First-principles data

According to r2SCAN, the Al9 Mn3 Y2(110) surface [Cmcm] has an E_vac − E_F of 4.32 eV.